| compound | system | method | remark | result |
|---|---|---|---|---|
| a-InGaZnO (In:Ga:Zn = 2:3:1) | O atom (bonded to 3 In and 1 Zn; 2.94 Å from the defect) at an O vacancy (charge +2; the missing O was bonded to 2 In, 1 Ga and 1 Zn; nearest metals In at 2.0 Å, Zn at 2.0 Å, In at 2.4 Å, Ga at 2.6 Å and Ga at 3.6 Å) | HSE06 on r2SCAN geometries | such values missed their lab check; a learned potential made the glass | ¹⁷O C_Q -4.23 MHz |
| non-crystalline Ga-Zn oxide of metal composition Ga:Zn = 1:5 | O atom (bonded to 1 Ga and 2 Zn; 2.87 Å from the defect) at an O vacancy (charge 0; the missing O was bonded to 1 Ga and 3 Zn; nearest metals Zn at 1.5 Å, Zn at 1.6 Å, Zn at 1.6 Å, Ga at 2.6 Å and Zn at 3.2 Å) | r2SCAN | such values missed their lab check; a learned potential made the glass; the sign means little, as η is near 1 | ¹⁷O C_Q 4.85 MHz; η$_Q$ 0.91 |
| a-InGaZnO (In:Ga:Zn = 1:4:1) | O atom (bonded to 2 Ga and 1 Zn; 3.19 Å from the defect) at an O vacancy (charge 0; the missing O was bonded to 3 Ga; nearest metals Ga at 1.4 Å, Ga at 1.7 Å, Ga at 2.4 Å, Ga at 3.5 Å and In at 3.6 Å) | HSE06 on r2SCAN geometries | such values missed their lab check; a learned potential made the glass | ¹⁷O C_Q -5.21 MHz |
| a-InGaZnO (In:Ga:Zn = 1:2:1) | O atom (bonded to 2 Ga; 3.51 Å from the defect) at an O vacancy holding two H (charge 0; as two H on metals; the missing O was bonded to 2 In, 1 Ga and 1 Zn; nearest metals Zn at 2.1 Å, In at 2.2 Å, Ga at 2.3 Å, In at 2.4 Å and In at 3.3 Å) | HSE06 on r2SCAN geometries | such values missed their lab check; a learned potential made the glass | ¹⁷O C_Q -5.03 MHz |
| amorphous In-Ga-Zn oxide (In:Ga:Zn = 2:1:1) | O atom (bonded to 2 In and 2 Zn; 3.79 Å from the defect) at an O vacancy with one H 2.1 Å away (charge -1; as H on metal; the missing O was bonded to 2 In and 1 Ga; the metals nearest to the vacant site are Ga at 1.5 Å, In at 1.7 Å, In at 2.3 Å, Ga at 3.8 Å and In at 3.9 Å) | HSE06 on r2SCAN geometries | such values missed their lab check; a learned potential made the glass; metals trap two of the electrons, and in HSE06 such forms are almost never as stable as charge +1 | ¹⁷O C_Q 4.51 MHz |
| amorphous In-Ga-Zn oxide (In:Ga:Zn = 2:1:3) | O atom (bonded to 2 In and 1 Ga; 3.77 Å from the defect) at interstitial H (charge -1; as H on metal; nearest metals Zn at 1.7 Å, Ga at 1.8 Å, In at 2.6 Å, Ga at 3.0 Å and Zn at 3.0 Å) | HSE06 on r2SCAN geometries | such values missed their lab check; a learned potential made the glass; usually not the lowest form at this charge | ¹⁷O C_Q 5.17 MHz |
| non-crystalline In-Zn oxide of metal composition In:Zn = 1:2 | O atom (bonded to 1 In and 3 Zn; 3.32 Å from the defect) at an O vacancy with one H 2.6 Å away (charge -1; as H on metal; the missing O was bonded to 2 In and 1 Zn; the metals nearest to the vacant site are Zn at 1.7 Å, In at 1.7 Å, In at 1.9 Å, In at 3.2 Å and Zn at 3.7 Å) | HSE06 on r2SCAN geometries | such values missed their lab check; a learned potential made the glass; metals trap two of the electrons, and in HSE06 such forms are almost never as stable as charge +1 | ¹⁷O C_Q -3.06 MHz |
| amorphous In-Ga-Zn oxide (In:Ga:Zn = 3:1:1) | O atom (bonded to 3 In and 1 Zn; to 3 In without the defect; 3.33 Å from the defect) at an O vacancy (charge 0; the missing O was bonded to 3 In and 1 Zn; nearest metals In at 1.8 Å, In at 2.1 Å, Zn at 2.4 Å, In at 2.4 Å and Ga at 2.9 Å) | LAK on r2SCAN geometries | such values missed their lab check; a learned potential made the glass | ¹⁷O C_Q 2.51 MHz |